Au2I3Br (P-1), (111) surface | r²SCAN+rVV10 | surface energy per unit area 0.16 J/m²
Zr2GaN (P63/mmc), (10-11) surface | r²SCAN | surface energy per unit area 1.70 J/m²